Task: estimate the r2SCAN shifted to the HSE06 gap result for BaHg2F8 (#97).
Answer: refractive index at long wavelengths 1.69, electronic permittivity 2.85, refractive index at 589 nm 1.77, birefringence at long wavelengths 0.105, birefringence at 589 nm 0.153 and onset of direct absorption at 1 per μm 2.38 eV

Task: estimate the DFT-r2SCAN result for Zr2Ni4Al3 (#64).
Answer: volume 14.4 Å³ per atom

Q: What does DFT-r2SCAN give for CaPt4Si2 (#136)?
A: The permittivity at 633 nm (ε1) is 0.81 and the permittivity at 633 nm (ε2) is 23.

Task: estimate the DFT-r2SCAN result for RuRhPt2 (#119).
Answer: theoretical band gap 0.00 eV

Q: What does r2SCAN+rVV10 give for CsGeBr2F (Cm)?
A: The electron density of states mass is 0.98 m_e, the effective density of conduction states at 300 K is 2.4e+19 per cm³, the distance to the next conduction band is 0.04 eV, the hole mass is 0.31 m_e, the hole density of states mass is 0.44 m_e and the effective density of valence states at 300 K is 7.3e+18 per cm³.

Task: estimate the r2SCAN+rVV10 result for HfHSeI (#160).
Answer: hole mass (in the ab plane) 0.75 m_e and hole mass (along c) 1.4 m_e

Task: estimate the DFT-r2SCAN result for La3Rh7P2 (Cmmm).
Answer: formation energy -0.99 eV per atom

Task: estimate the DFT-r2SCAN result for HfTi2AlN (Cmcm).
Answer: states at the Fermi level per eV per atom of its element (Hf 5d) 0.49, states at the Fermi level per eV per atom of its element (Ti 3d) 0.74, states at the Fermi level per eV per atom of its element (Al 3p) 0.14 and states at the Fermi level per eV per atom of its element (N 2p) 0.038

Q: What does DFT-r2SCAN give for ScMg2ZrAg2Au2 (P-4m2)?
A: The quadrupole coupling size (Zr) is 3.67 MHz, the highest NQR line (Zr) is 1.10 MHz, the field gradient Vzz (Ag) is -1.72 ×10²¹ V/m² and the field gradient's asymmetry (Ag) is 0.70.

Task: estimate the r2SCAN+rVV10 shifted to the HSE06 gap result for K2Mn3Te4 (#72).
Answer: refractive index at long wavelengths 2.38, electronic permittivity 5.68, refractive index at 589 nm 2.59, birefringence at long wavelengths 0.003, birefringence at 589 nm 0.006 and onset of direct absorption at 1 per μm 2.77 eV

Q: What does r2SCAN+rVV10 give for La4Sn2I3 (#164)?
A: The volume is 38.0 Å³ per atom.

Q: What does DFT-r2SCAN give for CsRb2NpO5 (#71)?
A: The nearest neighbours (Np–O) is 1.95 Å, the nearest neighbours (Rb–O) is 2.86 Å and the nearest neighbours (Cs–O) is 3.25 Å.

Q: What does DFT-r2SCAN give for Ti2PdPtCu2Ga2 (#115)?
A: The quadrupole coupling size (Pd) is 3.73 MHz, the highest NQR line (Pd) is 1.12 MHz, the field gradient Vzz (Ga) is -0.31 ×10²¹ V/m², the field gradient's asymmetry (Ga) is 0.80, the quadrupole coupling size (Ga) is 1.29 MHz and the highest NQR line (Ga) is 0.712 MHz.

Task: estimate the DFT-r2SCAN result for LaCo2Sb2 (I4/mmm).
Answer: electrons per atom (filled shells, La 5d) 2.3, band centre from the Fermi level (filled shells, La 5d) -2.55 eV, electrons per atom (filled shells, La 4f) 0.2, band centre from the Fermi level (filled shells, La 4f) -1.60 eV, electrons per atom (filled shells, Co 3d) 8.0 and band centre from the Fermi level (filled shells, Co 3d) -1.80 eV

Task: estimate the r2SCAN+rVV10 result for Rb2HgPtBr6 (#225).
Answer: states at the Fermi level 0.060 per eV per atom

Q: What does DFT-r2SCAN give for Rb2AlH5 (P4/mmm)?
A: The energy above hull is 0.0 meV/atom, the cohesive energy is 2.41 eV/atom and the density is 2.43 g/cm³.